First-principles data

With r2SCAN, we obtain for Rb2PdF6 (space group Fm-3m) a highest zone-centre vibrational wavenumber excluding the longitudinal-optical (LO) shift of 596 cm-1, a wavenumber of the most intense infrared absorption band of 596 cm-1, a strength of the most intense infrared absorption line normalised to the summed strength of all lines of 77 %, an IIR of the most intense line of 789 km/mol per formula unit and a volume-normalized sum of all IR mode intensities of 6.60 km/mol per Å³.
Calculations on CrP (space group Pnma) with r2SCAN yield a highest zone-centre vibrational wavenumber excluding the longitudinal-optical (LO) shift of 388 cm-1, a lowest optic-mode frequency ω_opt,min of 151 cm-1 and an RMS phonon frequency of 277 cm-1.
With r2SCAN, we obtain for Li2Th(CN2)3 (space group P63/mcm) a highest zone-centre vibrational wavenumber excluding the longitudinal-optical (LO) shift of 2236 cm-1, a phonon frequency ω of the strongest Raman-active mode with 120 < ω < 400 cm⁻¹ of 340 cm-1, a Raman scattering efficiency of the strongest peak in the 120–400 cm⁻¹ range of 388.3 10⁻⁹ per cm and steradian, a Raman efficiency summed over all non-longitudinal modes between 120 and 400 cm⁻¹ of 636.7 10⁻⁹ per cm and steradian and an area of the most intense Raman band in the 120–400 cm⁻¹ range as a percentage of the full-spectrum area of 23 %.
Calculations on Cs3MgIBr4 (space group I4/mcm) with r2SCAN yield a highest zone-centre vibrational wavenumber excluding the longitudinal-optical (LO) shift of 316 cm-1, a Raman shift of the most intense peak of 160 cm-1, a differential Raman cross-section per unit volume of the most intense peak above 50 cm⁻¹ of 40.6 10⁻⁹ per cm and steradian, a total Raman scattering efficiency above 50 cm⁻¹ (excluding LO modes) of 94.5 10⁻⁹ per cm and steradian and a strongest-peak-to-total Raman area ratio A_peak/A_total of 43 %.
With r2SCAN, we obtain for olivine-type Mg2SiS4 a highest zone-centre vibrational wavenumber excluding the longitudinal-optical (LO) shift of 565 cm-1, a phonon frequency ω of the strongest Raman-active mode with 120 < ω < 400 cm⁻¹ of 334 cm-1, a Raman scattering efficiency of the strongest peak in the 120–400 cm⁻¹ range of 52.8 10⁻⁹ per cm and steradian, a Raman efficiency summed over all non-longitudinal modes between 120 and 400 cm⁻¹ of 276.8 10⁻⁹ per cm and steradian and an area of the most intense Raman band in the 120–400 cm⁻¹ range as a percentage of the full-spectrum area of 8 %.
Calculations on CsRbC2 (space group Pnma) with r2SCAN yield a highest zone-centre vibrational wavenumber excluding the longitudinal-optical (LO) shift of 1864 cm-1, a Raman scattering efficiency of the strongest peak in the 120–400 cm⁻¹ range of 139.2 10⁻⁹ per cm and steradian, a Raman efficiency summed over all non-longitudinal modes between 120 and 400 cm⁻¹ of 365.6 10⁻⁹ per cm and steradian and an area of the most intense Raman band in the 120–400 cm⁻¹ range as a percentage of the full-spectrum area of 22 %.
With r2SCAN, we obtain for KCu3Sb5 (space group P6/mmm) a highest zone-centre vibrational wavenumber excluding the longitudinal-optical (LO) shift of 174 cm-1 and a lowest optic-mode frequency ω_opt,min of -79 cm-1.
With r2SCAN, we obtain for ThCr2Si2-type BaPd2As2 (space group I4/mmm) a highest zone-centre vibrational wavenumber excluding the longitudinal-optical (LO) shift of 170 cm-1 and a lowest optic-mode frequency ω_opt,min of -33 cm-1.
With r2SCAN, we obtain for YIr3GaSi (space group P-6m2) a highest zone-centre vibrational wavenumber excluding the longitudinal-optical (LO) shift of 421 cm-1, a lowest optic-mode frequency ω_opt,min of 44 cm-1 and a frequency of Y vibrating in phase with its periodic images of 92 cm-1.
With r2SCAN, we obtain for RbCa(N3)2Br (space group Cmmm) a highest zone-centre vibrational wavenumber excluding the longitudinal-optical (LO) shift of 2171 cm-1, a phonon frequency ω of the strongest Raman-active mode with 120 < ω < 400 cm⁻¹ of 163 cm-1, a Raman scattering efficiency of the strongest peak in the 120–400 cm⁻¹ range of 323.6 10⁻⁹ per cm and steradian, a Raman efficiency summed over all non-longitudinal modes between 120 and 400 cm⁻¹ of 332.4 10⁻⁹ per cm and steradian and an area of the most intense Raman band in the 120–400 cm⁻¹ range as a percentage of the full-spectrum area of 41 %.
Calculations on ScRh3B (space group Pm-3m) with r2SCAN yield a highest zone-centre vibrational wavenumber excluding the longitudinal-optical (LO) shift of 572 cm-1, a lowest optic-mode frequency ω_opt,min of 130 cm-1 and a frequency of Sc vibrating in phase with its periodic images of 170 cm-1.
Calculations on Ta3NbN6 (space group Cmm2) with r2SCAN yield a highest zone-centre vibrational wavenumber excluding the longitudinal-optical (LO) shift of 779 cm-1, a lowest optic-mode frequency ω_opt,min of 136 cm-1 and an RMS phonon frequency of 468 cm-1.
With r2SCAN, we obtain for Na3IrH6 (space group P21/c) a highest zone-centre vibrational wavenumber excluding the longitudinal-optical (LO) shift of 2191 cm-1, a wavenumber of the most intense infrared absorption band of 1812 cm-1, a strength of the most intense infrared absorption line normalised to the summed strength of all lines of 30 %, an IIR of the most intense line of 2606 km/mol per formula unit and a volume-normalized sum of all IR mode intensities of 82.05 km/mol per Å³.
With r2SCAN, we obtain for YIr3Ga2 (space group P6mm) a highest zone-centre vibrational wavenumber excluding the longitudinal-optical (LO) shift of 291 cm-1, a lowest optic-mode frequency ω_opt,min of 56 cm-1 and a frequency of Y vibrating in phase with its periodic images of 100 cm-1.
Calculations on SrNb2O6 (space group P-3) with r2SCAN yield a highest zone-centre vibrational wavenumber excluding the longitudinal-optical (LO) shift of 778 cm-1, a phonon frequency ω of the strongest Raman-active mode with 120 < ω < 400 cm⁻¹ of 127 cm-1, a Raman scattering efficiency of the strongest peak in the 120–400 cm⁻¹ range of 237.5 10⁻⁹ per cm and steradian, a Raman efficiency summed over all non-longitudinal modes between 120 and 400 cm⁻¹ of 545.8 10⁻⁹ per cm and steradian and an integrated intensity of the strongest Raman peak between 120 and 400 cm⁻¹ relative to the total above 50 cm⁻¹ (LO modes excluded) of 17 %.
Calculations on Si2N2ICl (space group Pc) with r2SCAN+rVV10 yield a highest zone-centre vibrational wavenumber excluding the longitudinal-optical (LO) shift of 989 cm-1, a phonon frequency ω of the strongest Raman-active mode with 120 < ω < 400 cm⁻¹ of 155 cm-1, a Raman scattering efficiency of the strongest peak in the 120–400 cm⁻¹ range of 308.9 10⁻⁹ per cm and steradian, a Raman efficiency summed over all non-longitudinal modes between 120 and 400 cm⁻¹ of 568.7 10⁻⁹ per cm and steradian and an area of the most intense Raman band in the 120–400 cm⁻¹ range as a percentage of the full-spectrum area of 30 %.
Calculations on CdBr2·H2O (space group Pnma) with r2SCAN+rVV10 yield a highest zone-centre vibrational wavenumber excluding the longitudinal-optical (LO) shift of 3649 cm-1.
With r2SCAN, we obtain for Ba(N3)Br (space group P21/m) a highest zone-centre vibrational wavenumber excluding the longitudinal-optical (LO) shift of 2135 cm-1, a phonon frequency ω of the strongest Raman-active mode with 120 < ω < 400 cm⁻¹ of 193 cm-1, a Raman scattering efficiency of the strongest peak in the 120–400 cm⁻¹ range of 279.2 10⁻⁹ per cm and steradian, a Raman efficiency summed over all non-longitudinal modes between 120 and 400 cm⁻¹ of 613.4 10⁻⁹ per cm and steradian and an area of the most intense Raman band in the 120–400 cm⁻¹ range as a percentage of the full-spectrum area of 35 %.
With r2SCAN, we obtain for Li3PdSi2 (space group I41/amd) a highest zone-centre vibrational wavenumber excluding the longitudinal-optical (LO) shift of 466 cm-1, a lowest optic-mode frequency ω_opt,min of 96 cm-1 and an RMS phonon frequency of 311 cm-1.
With r2SCAN, we obtain for CaRh3B2 (space group P6/mmm) a highest zone-centre vibrational wavenumber excluding the longitudinal-optical (LO) shift of 604 cm-1, a lowest optic-mode frequency ω_opt,min of 114 cm-1 and a frequency of Ca vibrating in phase with its periodic images of 153 cm-1.
Calculations on RuSi3As3 (space group Cm) with r2SCAN yield a highest zone-centre vibrational wavenumber excluding the longitudinal-optical (LO) shift of 400 cm-1, a lowest optic-mode frequency ω_opt,min of 142 cm-1 and an RMS phonon frequency of 251 cm-1.
With r2SCAN, we obtain for LaGe3 (space group R-3m) a highest zone-centre vibrational wavenumber excluding the longitudinal-optical (LO) shift of 218 cm-1 and a lowest optic-mode frequency ω_opt,min of -32 cm-1.
With r2SCAN+rVV10, we obtain for BaZrCl6 (space group R-3) a highest zone-centre vibrational wavenumber excluding the longitudinal-optical (LO) shift of 329 cm-1, a phonon frequency ω of the strongest Raman-active mode with 120 < ω < 400 cm⁻¹ of 169 cm-1, a Raman scattering efficiency of the strongest peak in the 120–400 cm⁻¹ range of 208.2 10⁻⁹ per cm and steradian, a Raman efficiency summed over all non-longitudinal modes between 120 and 400 cm⁻¹ of 450.9 10⁻⁹ per cm and steradian and an area of the most intense Raman band in the 120–400 cm⁻¹ range as a percentage of the full-spectrum area of 43 %.
Calculations on SrVO3F (space group Pnma) with r2SCAN yield a highest zone-centre vibrational wavenumber excluding the longitudinal-optical (LO) shift of 1008 cm-1, a phonon frequency ω of the strongest Raman-active mode with 120 < ω < 400 cm⁻¹ of 152 cm-1, a Raman scattering efficiency of the strongest peak in the 120–400 cm⁻¹ range of 576.5 10⁻⁹ per cm and steradian, a Raman efficiency summed over all non-longitudinal modes between 120 and 400 cm⁻¹ of 1296.0 10⁻⁹ per cm and steradian and an area of the most intense Raman band in the 120–400 cm⁻¹ range as a percentage of the full-spectrum area of 24 %.